With DFT (LDA), we obtain for hexagonal YNiRh in P-6m2 (in the unit cell of YNiCu) a density of states within about 0.2 eV of the Fermi level of 0.237 states/eV per atom, a mean Fermi velocity of 2.621 10⁵ m/s and a largest spin moment on one atom of 0.000 μB.
With MS-B86bl, we obtain for Hf3C2N in P-3m1 (+3.6% shear strain between [0001] and [1-100]) a density of states within about 0.2 eV of the Fermi level of 0.153 states/eV per atom, an energy relative to the unstrained cell of 9.863 meV/atom and a shear stress of 7.371 GPa.
With DFT-PBEsol, we obtain for rhombohedral LaZnPN in R3m a density of states within about 0.2 eV of the Fermi level of 0.941 states/eV per atom, a mean Fermi velocity of 2.429 10⁵ m/s, a shear modulus (Hill average) of 27.13 GPa, a Young's modulus (Hill average) of 73.57 GPa, an elastic constant C11 of 131.5 GPa and an elastic constant C12 of 92.83 GPa.
With MS-PBEl, we obtain for cubic SrAu2 in Fd-3m (in the unit cell of SrPd2) a density of states within about 0.2 eV of the Fermi level of 0.573 states/eV per atom.